NdPdPb₂ (Cmcm); MS0; net magnetization: 0.85 μB per atom
Ca2Co2SiN (Immm); MACE-MPA-0 (machine-learned potential); volume per atom: 16.3 A^3/atom
MgV5Ru6 (Immm), (001) surface, 18.9 Å film; HSE12s (remark: doubtful: it includes the strain energy of another functional's geometry); specific surface energy: 2.98 J/m²
Y₃Au₂Zn₃ (Cmcm), (010) facet, thickness t = 10.3 Å; DFT (r2SCAN); DOS within ~0.2 eV of E_F: 0.777 states/eV per atom
CdAlBiTe (R3m); PBE0; calculated max. energy gap near E_F: 1.149 eV; calculated energy gap between occupied and unoccupied states: 1.149 eV
kesterite Cu2ZnGeS4 (I-4), Ru substituting for Zn, 1 in 4; TASK; total spin magnetic moment of the cell: 2 Bohr magnetons; largest atomic spin magnetic moment: 1.459 Bohr magnetons
Y3Cu2Zn4, (001) film, about 8 Å thick (on the ordered crystal's own axes), with La for the outermost Y; DFT (PBEsol); average nearest-neighbor distance ⟨d_NN⟩: 2.651 Å; thickness excluding van der Waals radii: 5.570 Å; d_NN between a substituted site and the rest of the film: 2.997 Å
YNi2Ga, (11-20) film, about 12 Å thick (on the ordered crystal's own axes), with In for the outermost Ga; DFT (PBEsol); work function φ: 4.32 eV
Ag3PdAu2Sn8 (Pm); PET-MAD-S 1.6 (machine-learned potential); bulk modulus B: 67 GPa
La4SbSe2S (Imma), (110) surface, 12.2 Å film; DFT (r2SCAN); work function φ: 2.58 eV
Na₂ThAs₂ (P-3m1), v(Na)⁰ center, supercell size: 45 atoms; TASK; calculated max. energy gap near E_F: 2.232 eV; calculated energy gap between occupied and unoccupied states: 0.000 eV
PdP₂S₆ (C2), nanosheet, 1L nanosheet; HSE06+D3; CBM depth below vacuum: 5.21 eV
La₂Pd₂Cu (C2/m), Zn(Cu) center, 1 in every 6 substituted; DFT (PBEsol); DOS within ~0.4 eV of E_F: 0.741 states/eV per atom
δ-Pd₂Al₃ (P-3m1), Zn(Pd) center, 1 in every 18 substituted; hybrid DFT (HSE06); substitutional energy: 2.10 eV
Cs2AgCuO4 (Amm2), neutral Cs vacancy (6-fold site), 32-atom cell; LDA+U; total spin magnetic moment of the cell: 0.997 Bohr magnetons; largest atomic spin magnetic moment: 0.089 Bohr magnetons
ordered Ga₀.₂Al₀.₈N (I4/m), (110) facet, thickness t = 9.1 Å; DFT (PBEsol); ionization potential (IP): 4.93 eV
GeO₂ (I4/m), vanadium at the Ge position, 25% V doping; r2SCAN50 (remark: doubtful); calculated max. energy gap near E_F: 6.096 eV [measured: undoped GeO2 (rutile, P42/mnm): band gap 4.68 eV]
PbFCl-type CaHCl, v(Ca)⁰ center, supercell size: 48 atoms; hybrid DFT (HSE06); total spin magnetic moment of the cell: 2 Bohr magnetons
Ag₃In (P6₃/mmc); DFT (r2SCAN); a: 5.934 Å; lattice parameter c: 4.809 Å; density: 9.927 g/cm3; average nearest-neighbor distance ⟨d_NN⟩: 2.941 Å; minimum atomic pair distance r_min: 2.933 Å
Ti₂Si₃ (Fmmm), v(Si)⁰ center (site 1 of 2), Si-rich environment, 30 atoms per supercell; PET-OMAD-S (machine-learned potential); formation enthalpy: 1.52 eV
BaRuIrAs2, (100) film, about 8 Å thick, with Rh for the outermost Ru; hybrid DFT (HSE06); DOS within ~0.2 eV of E_F: 0.419 states/eV per atom
Nb₃S₄ (P6₃/m), Ni(Nb) center, 1 in every 12 substituted; DFT (PBEsol); substitutional energy: 2.11 eV
Zr₃As₂, slab cut parallel to the (001) plane, ≈10 Å thick, Zr → Ta substitution at the outermost Zr sites; DFT (PBEsol); DOS within ~0.2 eV of E_F: 0.813 states/eV per atom
BaHgAsF (P4/nmm); PBEsol+D3(BJ); ΔE_f: -1.97 eV atom⁻¹
AlPd₁₁Sn₄ (Amm2), dopants on nearby sites; hybrid DFT (HSE06); calculated energy gap between occupied and unoccupied states: 0.000 eV
NbOBrI₂ (C2/m), Zr(Nb) center, 1 in every 6 substituted; hybrid DFT (HSE06); calculated max. energy gap near E_F: 1.294 eV; calculated energy gap between occupied and unoccupied states: 0.000 eV
WPt₂Ni₂ (C2/m), Hᵢ⁰ center, supercell size: 30 atoms; DFT (r2SCAN); DOS within ~0.4 eV of E_F: 0.752 states/eV per atom
TiMn₃Co₄ (Im-3m); DFT (PBEsol); ΔE_f: -0.12 eV atom⁻¹
GeSi₈C (Cm); HISS; calculated max. energy gap near E_F: 0.631 eV; calculated energy gap between occupied and unoccupied states: 0.631 eV
GeSiC (Cm), (010) facet, thickness t = 6.6 Å; hybrid DFT (HSE06); work function φ: 4.60 eV
AgCuGeSe₃ (Cc); PET-MAD-S 1.6 (machine-learned potential); volume per atom: 23.6 A^3/atom
NiSbTe (P2₁3), (001) facet, thickness t = 9.4 Å; PBEsol+DMFT; max. long-lived d moment (PM state): 0.110 Bohr magnetons; largest equal-time local magnetic moment of any d shell: 0.999 Bohr magnetons; quasiparticle mass enhancement: 1.208